Calculated properties

OH on the unhydroxylated, clean rutile SnO<sub>2</sub>(110) slab, not dissociated, surface concentration 0.78E14 cm-2
functional: r2SCAN+rVV10
shortest bond from adsorbate O to surface Sn: 2.07 Å
largest change in O-H bond length on adsorption: -0.006 Å